{"formula": "PtCuAl3", "sg": "P21/m", "xc": "r2SCAN", "electron occupation of the 5d subshell per platinum atom": 9.1, "band center ε_5d − E_F of occupied Pt states [eV]": -4.95, "electron occupation of the 3d subshell per copper atom": 9.7, "band center ε_3d − E_F of occupied Cu states [eV]": -4.12, "electron occupation of the 3p subshell per aluminum atom": 2.3, "band center ε_3p − E_F of occupied Al states [eV]": -4.33}
{"formula": "YbAc2Mg", "sg": "No. 225", "xc": "r2SCAN", "electron occupation of the 5f subshell per actinium atom": 0.2, "band center ε_5f − E_F of occupied Ac states [eV]": -0.85}
{"formula": "Y2NiPt3Al2", "sg": "No. 156", "xc": "r2SCAN", "electron occupation of the 3p subshell per aluminum atom": 2.2, "band center ε_3p − E_F of occupied Al states [eV]": -3.44}
{"formula": "La4FeGa3O12", "sg": "P-1", "xc": "r2SCAN+U", "electron occupation of the 4s subshell per gallium atom": 0.5, "normalized first moment of the occupied Ga 4s projected density of states about the VBM [eV]": -6.18, "electron occupation of the 4p subshell per gallium atom": 0.7, "normalized first moment of the occupied Ga 4p projected density of states about the VBM [eV]": -3.89, "electron occupation of the 2p subshell per oxygen atom": 4.9, "normalized first moment of the occupied O 2p projected density of states about the VBM [eV]": -2.26}
{"formula": "MgPdAgAu", "sg": "No. 216", "xc": "r2SCAN", "electron occupation of the 4d subshell per palladium atom": 9.6, "band center ε_4d − E_F of occupied Pd states [eV]": -2.51, "electron occupation of the 4d subshell per silver atom": 9.9, "band center ε_4d − E_F of occupied Ag states [eV]": -4.77, "electron occupation of the 5d subshell per gold atom": 9.8, "band center ε_5d − E_F of occupied Au states [eV]": -4.76}
{"formula": "C10H4O2S2", "sg": "No. 14", "xc": "r2SCAN+rVV10", "electron occupation of the 3p subshell per sulfur atom": 3.7, "normalized first moment of the occupied S 3p projected density of states about the VBM [eV]": -3.25}
{"formula": "Sc4Pd3Ag", "sg": "No. 123", "xc": "r2SCAN", "electron occupation of the 3d subshell per scandium atom": 1.8, "band center ε_3d − E_F of occupied Sc states [eV]": -2.23, "electron occupation of the 4d subshell per palladium atom": 9.3, "band center ε_4d − E_F of occupied Pd states [eV]": -3.63, "electron occupation of the 4d subshell per silver atom": 9.7, "band center ε_4d − E_F of occupied Ag states [eV]": -5.67}
{"formula": "V6RuIr5", "sg": "No. 65", "xc": "r2SCAN", "electron occupation of the 3d subshell per vanadium atom": 3.8, "band center ε_3d − E_F of occupied V states [eV]": -2.27, "electron occupation of the 4d subshell per ruthenium atom": 7.3, "band center ε_4d − E_F of occupied Ru states [eV]": -2.82, "electron occupation of the 5d subshell per iridium atom": 7.9, "band center ε_5d − E_F of occupied Ir states [eV]": -3.59}
{"formula": "Ag2AuSiSe4", "sg": "No. 121", "xc": "r2SCAN+rVV10", "electron occupation of the 4d subshell per silver atom": 9.8, "band center ε_4d − E_F of occupied Ag states [eV]": -3.67, "electron occupation of the 5d subshell per gold atom": 9.6, "band center ε_5d − E_F of occupied Au states [eV]": -3.52, "electron occupation of the 3p subshell per silicon atom": 2.3, "electron occupation of the 4p subshell per selenium atom": 4.6}
{"formula": "CsRbIn2I8", "sg": "No. 148", "xc": "r2SCAN+rVV10", "electron occupation of the 5p subshell per cesium atom": 6.0, "normalized first moment of the occupied Cs 5p projected density of states about the VBM [eV]": -7.27, "electron occupation of the 4p subshell per rubidium atom": 6.0, "normalized first moment of the occupied Rb 4p projected density of states about the VBM [eV]": -9.85, "electron occupation of the 5s subshell per indium atom": 1.0, "normalized first moment of the occupied In 5s projected density of states about the VBM [eV]": -5.51}
{"formula": "BaPtCuBi2", "sg": "P21/m", "xc": "r2SCAN+rVV10", "electron occupation of the 6s subshell per bismuth atom": 1.8, "band center ε_6s − E_F of occupied Bi states [eV]": -11.10, "electron occupation of the 6p subshell per bismuth atom": 3.8, "band center ε_6p − E_F of occupied Bi states [eV]": -3.03}
{"formula": "La2CoNi", "sg": "No. 160", "xc": "r2SCAN+rVV10", "electron occupation of the 3d subshell per nickel atom": 8.8, "band center ε_3d − E_F of occupied Ni states [eV]": -2.16}